{"compound": "monoclinic Mg₄Ag₂Au₄InGa", "space_group": "No. 10", "method": "HSE06", "volume [Å³ per atom]": 18.0}